Ba2PuO2(PO4)2 (C2/m) by r²SCAN -> total magnetic moment per atom 0.13 μB per atom
NbNi14Si (P4/mmm) by r²SCAN -> total magnetic moment per atom 0.00 μB per atom
CuPtSbO₆ (C2/c) by r2SCAN+U -> total magnetic moment per atom 0.00 μB per atom
Ce5Hf2O12 (C2/m) by r2SCAN+U -> total magnetic moment per atom 0.21 μB per atom